Simulation summary

A two-dimensional (2D) nanosheet of germanium carbide (GeC) was studied in MS2, where its ionization energy equals 4.9 eV.